{"formula": "surface reaction H2O* → OH* + H* over Ru(0001) at a Me-amd coverage of 3.1 per nm²", "case": "1.59 nm² cell, Me-amd: N,N'-dimethylacetamidinate", "xc": "harmonic transition-state theory on r²SCAN+rVV10//rev-vdW-DF2", "remark": "the same calculation in rev-vdW-DF2 missed its lab check on clean surfaces' barriers", "base-10 logarithm of the forward reaction rate constant in s⁻¹ at 200 °C": 9.6, "base-10 logarithm of the forward reaction rate constant in s⁻¹ at 300 °C": 10.2, "base-10 logarithm of the forward reaction rate constant in s⁻¹ at 400 °C": 10.6, "base-10 logarithm of the per-site reverse rate constant in s⁻¹ at 300 °C and unit coverages": 3.1}
{"formula": "*SiClI → *SiI + *Cl on the Si/Ti-terminated Ti5Si3(0001) facet", "xc": "harmonic transition-state theory on rev-vdW-DF2", "remark": "this method missed its lab check on barriers; the program warned about an electronic state; no saddle, and the path may rise further", "base-10 logarithm of the forward reaction rate constant in s⁻¹ at 200 °C": 10.3, "base-10 logarithm of the forward reaction rate constant in s⁻¹ at 300 °C": 10.8, "base-10 logarithm of the forward reaction rate constant in s⁻¹ at 400 °C": 11.1, "base-10 logarithm of the per-site reverse rate constant in s⁻¹ at 300 °C and unit coverages": 2.4}
{"formula": "bond scission Ni(CH2CHCH2)2* → Ni(CH2CHCH2)(CH2CHCH)* + H* on the δ-Ni2Si(100) slab (b < a < c) terminated in Ni and precovered with 22.9 Ni per nm²", "case": "1.05 nm² cell", "xc": "harmonic transition-state theory on RPBE//rev-vdW-DF2", "remark": "close to its periodic image, so may depend on the cell's size; an adsorbed state may be short-lived; the program warned about an electronic state; may be too fast, as any rise to the separated fragments isn't counted", "base-10 logarithm of the forward reaction rate constant in s⁻¹ at 200 °C": 6.9, "base-10 logarithm of the forward reaction rate constant in s⁻¹ at 300 °C": 7.9, "base-10 logarithm of the forward reaction rate constant in s⁻¹ at 400 °C": 8.6}
{"formula": "the reaction chd* → cyclo[CH2CHCHCHCHCH]* + H* on Pt(111)", "case": "chd: 1,3-cyclohexadiene", "xc": "harmonic transition-state theory on rev-vdW-DF2", "remark": "this method missed its lab check on barriers", "base-10 logarithm of the forward reaction rate constant in s⁻¹ at 200 °C": 7.2, "base-10 logarithm of the forward reaction rate constant in s⁻¹ at 300 °C": 8.3, "base-10 logarithm of the forward reaction rate constant in s⁻¹ at 400 °C": 9.0, "base-10 logarithm of the per-site reverse rate constant in s⁻¹ at 300 °C and unit coverages": 4.2, "log10 of the reactive sticking coefficient at 300 °C": 0.0}
{"formula": "dissociation of adsorbed Al(CH3)Cl into adsorbed AlCl and CH3 on the (101) surface of θ-CuAl2, Al/Cu-terminated", "xc": "harmonic transition-state theory on rev-vdW-DF2", "remark": "this method missed its lab check on barriers", "base-10 logarithm of the forward reaction rate constant in s⁻¹ at 200 °C": 5.0, "base-10 logarithm of the forward reaction rate constant in s⁻¹ at 300 °C": 6.2, "base-10 logarithm of the forward reaction rate constant in s⁻¹ at 400 °C": 7.0, "base-10 logarithm of the per-site reverse rate constant in s⁻¹ at 300 °C and unit coverages": 7.0}
{"formula": "reaction Ni(CH2CHCH2)(Cp)* → Ni(cyclo[CCHCHCHCH])(CH2CHCH2)* + H* on Al/Ni-terminated NiAl(110) precovered with 3.0 (Cp) per nm²", "case": "1.64 nm² cell", "xc": "harmonic transition-state theory on r²SCAN+rVV10//rev-vdW-DF2", "remark": "the same calculation in rev-vdW-DF2 missed its lab check on clean surfaces' barriers; may be too fast, as any rise to the separated fragments isn't counted", "base-10 logarithm of the forward reaction rate constant in s⁻¹ at 200 °C": -2.9, "base-10 logarithm of the forward reaction rate constant in s⁻¹ at 300 °C": -0.3, "base-10 logarithm of the forward reaction rate constant in s⁻¹ at 400 °C": 1.5, "common logarithm of the reaction probability per surface collision from the gas phase at 300 °C, layer blocking not included": -12.7}
{"formula": "*Ni(CH2CHCH2)(CH2CHCH) → *Ni(CH2CHCH2) + *CH2CHCH on the Al-terminated (10-11) facet of Ni2Al3", "xc": "harmonic transition-state theory on optB88-vdW//rev-vdW-DF2", "remark": "the same calculation in rev-vdW-DF2 missed its lab check on barriers; the saddle has no imaginary mode on a rigid slab; the barrier may be far too high, as the path may not begin at the reactant's lowest pose", "base-10 logarithm of the forward reaction rate constant in s⁻¹ at 200 °C": 9.3, "base-10 logarithm of the forward reaction rate constant in s⁻¹ at 300 °C": 10.1, "base-10 logarithm of the forward reaction rate constant in s⁻¹ at 400 °C": 10.6, "base-10 logarithm of the per-site reverse rate constant in s⁻¹ at 300 °C and unit coverages": 8.7}
{"formula": "reaction Ni(EtCp)2* → Ni(EtCp)* + (EtCp)* on Ni/Si-terminated NiSi(111) precovered with 2.6 H per nm²", "case": "1.54 nm² cell", "xc": "harmonic transition-state theory on optB88-vdW//rev-vdW-DF2", "remark": "the same calculation in rev-vdW-DF2 missed its lab check on clean surfaces' barriers; DFT didn't follow the whole path; may be too fast, as any rise to the separated fragments isn't counted", "base-10 logarithm of the forward reaction rate constant in s⁻¹ at 200 °C": -0.7, "base-10 logarithm of the forward reaction rate constant in s⁻¹ at 300 °C": 1.7, "base-10 logarithm of the forward reaction rate constant in s⁻¹ at 400 °C": 3.4}
{"formula": "reaction Al(iPr-amd)(C2H5)* → Al(iPr-amd)* + C2H5* on Al/Cu-terminated η2-CuAl(001) (axes b < c < a)", "case": "iPr-amd: N,N'-diisopropylacetamidinate", "xc": "harmonic transition-state theory on optB88-vdW//rev-vdW-DF2", "remark": "the same calculation in rev-vdW-DF2 missed its lab check on barriers", "base-10 logarithm of the forward reaction rate constant in s⁻¹ at 200 °C": 3.9, "base-10 logarithm of the forward reaction rate constant in s⁻¹ at 300 °C": 6.1, "base-10 logarithm of the forward reaction rate constant in s⁻¹ at 400 °C": 7.7, "base-10 logarithm of the per-site reverse rate constant in s⁻¹ at 300 °C and unit coverages": 9.4}
{"formula": "reaction Mo(CH2CHCH2)Cp(CO)2* → MoCp(CO)2* + CH2CHCH2* on Mo(321) precovered with 1.8 CH2CHCH2 per nm²", "case": "1.67 nm² cell", "xc": "harmonic transition-state theory on RPBE//rev-vdW-DF2", "remark": "the layer rearranges into a higher form than its reference, and a lower one may exist; an adsorbate's ring lies on the surface, and has nearly left its metal; the barrier may be far too high, as the path may not begin at the reactant's lowest pose; the search may have missed a lower arrangement of the layer; the saddle is mainly another motion than the bond's breaking; may be too fast, as any rise to the separated fragments isn't counted", "base-10 logarithm of the forward reaction rate constant in s⁻¹ at 200 °C": 5.1, "base-10 logarithm of the forward reaction rate constant in s⁻¹ at 300 °C": 6.6, "base-10 logarithm of the forward reaction rate constant in s⁻¹ at 400 °C": 7.6}
{"formula": "the reaction Nb(CH3)3Cl2* → Nb(CH2)(CH3)2Cl2* + H* on Si-terminated NbSi2(10-12) precovered with 13.7 Si per nm²", "case": "1.53 nm² cell", "xc": "harmonic transition-state theory on r²SCAN+rVV10//rev-vdW-DF2", "remark": "the same calculation in rev-vdW-DF2 missed its lab check on clean surfaces' barriers; an adsorbed state may be short-lived; a ligand has nearly left the adsorbed molecule; the layer has a lower arrangement that the search missed; may be too fast, as any rise to the separated fragments isn't counted", "base-10 logarithm of the forward reaction rate constant in s⁻¹ at 200 °C": -1.3, "base-10 logarithm of the forward reaction rate constant in s⁻¹ at 300 °C": 1.2, "base-10 logarithm of the forward reaction rate constant in s⁻¹ at 400 °C": 3.0}
{"formula": "decomposition of surface-bound NHNH to surface-bound NHN and hydrogen adatom on Ir(100)", "xc": "harmonic transition-state theory on r²SCAN+rVV10//rev-vdW-DF2", "remark": "the same calculation in rev-vdW-DF2 missed its lab check on barriers", "base-10 logarithm of the forward reaction rate constant in s⁻¹ at 200 °C": 2.3, "base-10 logarithm of the forward reaction rate constant in s⁻¹ at 300 °C": 4.3, "base-10 logarithm of the forward reaction rate constant in s⁻¹ at 400 °C": 5.6, "base-10 logarithm of the per-site reverse rate constant in s⁻¹ at 300 °C and unit coverages": 3.4, "log10 of the reactive sticking coefficient at 300 °C": 0.0}
{"formula": "reaction Ru(CH3C(O)CHC(CH2)O)(acac)2* → Ru(acac)2* + CH3C(O)CHC(CH2)O* on Al/Ru-terminated RuAl(110)", "case": "acac: acetylacetonate", "xc": "harmonic transition-state theory on rev-vdW-DF2", "remark": "this method missed its lab check on barriers; a much lower path may exist; the saddle is mainly another motion than the bond's breaking", "base-10 logarithm of the forward reaction rate constant in s⁻¹ at 200 °C": 0.6, "base-10 logarithm of the forward reaction rate constant in s⁻¹ at 300 °C": 2.6, "base-10 logarithm of the forward reaction rate constant in s⁻¹ at 400 °C": 4.1, "base-10 logarithm of the per-site reverse rate constant in s⁻¹ at 300 °C and unit coverages": -2.8}
{"formula": "HfSi(210) surface reaction SiHBr* → SiH* + Br* (Si-terminated slab, cell edges b < c < a)", "xc": "harmonic transition-state theory on r²SCAN+rVV10//rev-vdW-DF2", "remark": "the same calculation in rev-vdW-DF2 missed its lab check on barriers", "base-10 logarithm of the forward reaction rate constant in s⁻¹ at 200 °C": 12.2, "base-10 logarithm of the forward reaction rate constant in s⁻¹ at 300 °C": 12.3, "base-10 logarithm of the forward reaction rate constant in s⁻¹ at 400 °C": 12.3, "base-10 logarithm of the per-site reverse rate constant in s⁻¹ at 300 °C and unit coverages": 11.0}
{"formula": "hydrogen atom transfer from adsorbed SiH3N(C(CH3)(NCH(CH3)2))(CH(CH3)2) to the Cu(111) surface leaving adsorbed SiH2N(C(CH3)(NCH(CH3)2))(CH(CH3)2)", "xc": "harmonic transition-state theory on optB88-vdW//rev-vdW-DF2", "remark": "the same calculation in rev-vdW-DF2 missed its lab check on barriers; a lower, chelated state may have been missed", "base-10 logarithm of the forward reaction rate constant in s⁻¹ at 200 °C": 13.0, "base-10 logarithm of the forward reaction rate constant in s⁻¹ at 300 °C": 13.0, "base-10 logarithm of the forward reaction rate constant in s⁻¹ at 400 °C": 13.1}
{"formula": "SiH3Cl* → SiH3* + Cl* on Co/Si-terminated CoSi(100) with 8.5 Cl per nm² already adsorbed", "case": "1.17 nm² cell", "xc": "harmonic transition-state theory on r²SCAN+rVV10//rev-vdW-DF2", "remark": "the same calculation in rev-vdW-DF2 missed its lab check on clean surfaces' barriers; the surface itself rearranges; an adsorbed state may be short-lived; the saddle has no imaginary mode on a rigid slab; the layer rearranges into a higher form than its reference, and a lower one may exist; the slab's lower magnetic state isn't used", "base-10 logarithm of the forward reaction rate constant in s⁻¹ at 200 °C": -25.9, "base-10 logarithm of the forward reaction rate constant in s⁻¹ at 300 °C": -19.6, "base-10 logarithm of the forward reaction rate constant in s⁻¹ at 400 °C": -15.2}